First-principles data

compound & space group & theory & formation energy [eV/atom] \\
\hline
cryolite-type potassium hexafluoroyttrate & P2₁/c & vdW-DF2 & -3.64 \\